Task: estimate the DFT-r2SCAN result for tetragonal MgRh₂Sn [P4/mmm].
Answer: maximum ρλ over the transport axes 32.6 ×10⁻¹⁶ Ω m²

Task: estimate the DFT-r2SCAN result for Hf2TiBi2 [Cmc21].
Answer: maximum ρλ over the transport axes 62.0 ×10⁻¹⁶ Ω m² and transport spin polarization 0.0 %

Task: estimate the DFT-r2SCAN result for Ta4InC3 [P63/mmc].
Answer: maximum ρλ over the transport axes 34.5 ×10⁻¹⁶ Ω m²

Task: estimate the DFT-r2SCAN result for Y5Ni19 [R-3m].
Answer: maximum ρλ over the transport axes 22.3 ×10⁻¹⁶ Ω m² and transport spin polarization 12 %

Q: What does DFT-r2SCAN give for tetragonal Y₂Ir₅GeB₂ [P4/mbm]?
A: The maximum ρλ over the transport axes is 69.5 ×10⁻¹⁶ Ω m².

Q: What does DFT-r2SCAN give for orthorhombic HfTiNb₃ [Cmcm]?
A: The maximum ρλ over the transport axes is 13.4 ×10⁻¹⁶ Ω m².

Task: estimate the DFT-r2SCAN result for tetragonal BaAu₆Si₂ [P4/mmm].
Answer: maximum ρλ over the transport axes 25.1 ×10⁻¹⁶ Ω m²

Q: What does DFT-r2SCAN give for Mg3Ga3Al [C2/m]?
A: The maximum ρλ over the transport axes is 28.5 ×10⁻¹⁶ Ω m².

Q: What does DFT-r2SCAN give for Ta3Rh4In [Pmma]?
A: The maximum ρλ over the transport axes is 26.2 ×10⁻¹⁶ Ω m².

Task: estimate the DFT-r2SCAN result for tetragonal MgAu₅Zn [P4/mmm].
Answer: maximum ρλ over the transport axes 11.8 ×10⁻¹⁶ Ω m²

Task: estimate the DFT-r2SCAN result for orthorhombic Sr₃Rh₆Bi₅ [Pmmn].
Answer: maximum ρλ over the transport axes 73.3 ×10⁻¹⁶ Ω m²

Q: What does DFT-r2SCAN give for tetragonal HfVSn₄ [I4/mcm]?
A: The maximum ρλ over the transport axes is 25.0 ×10⁻¹⁶ Ω m² and the transport spin polarization is -35 %.

Task: estimate the DFT-r2SCAN result for Ti4Co3Cu [Pmmm].
Answer: maximum ρλ over the transport axes 15.3 ×10⁻¹⁶ Ω m² and transport spin polarization 66 %

Q: What does DFT-r2SCAN give for tetragonal Ca₂Au₃Ga₄Sb [P-4m2]?
A: The maximum ρλ over the transport axes is 32.1 ×10⁻¹⁶ Ω m².

Task: estimate the DFT-r2SCAN result for orthorhombic GdNiAl₄ [Cmcm].
Answer: maximum ρλ over the transport axes 44.0 ×10⁻¹⁶ Ω m²

Q: What does DFT-r2SCAN give for SrPd4Sn2 [P42/mnm]?
A: The maximum ρλ over the transport axes is 15.7 ×10⁻¹⁶ Ω m².

Task: estimate the DFT-r2SCAN result for hexagonal YNi₃Si₂ [P6₃/mmc].
Answer: maximum ρλ over the transport axes 24.1 ×10⁻¹⁶ Ω m²

Task: estimate the DFT-r2SCAN result for Ca2Rh2Tl3 [C2/m].
Answer: maximum ρλ over the transport axes 39.3 ×10⁻¹⁶ Ω m²

Q: What does DFT-r2SCAN give for rhombohedral Nb₂V₃Mo₂ [R-3m]?
A: The maximum ρλ over the transport axes is 11.0 ×10⁻¹⁶ Ω m².

Task: estimate the r²SCAN+U result for orthorhombic CoRuIr₂O₈ [Cmmm].
Answer: maximum ρλ over the transport axes 349 ×10⁻¹⁶ Ω m²

Q: What does DFT-r2SCAN give for SrLa4In5 [P4/mmm]?
A: The maximum ρλ over the transport axes is 56.0 ×10⁻¹⁶ Ω m².

Q: What does DFT-r2SCAN give for hexagonal Mg₂Ga [P-62m]?
A: The maximum ρλ over the transport axes is 23.7 ×10⁻¹⁶ Ω m².

Q: What does DFT-r2SCAN give for monoclinic Hf₂Co₂Ni₅ [C2/m]?
A: The maximum ρλ over the transport axes is 22.5 ×10⁻¹⁶ Ω m².

Task: estimate the DFT-r2SCAN result for tetragonal ScZr₂Si₂ [P4/mbm].
Answer: maximum ρλ over the transport axes 23.7 ×10⁻¹⁶ Ω m² and transport spin polarization 22 %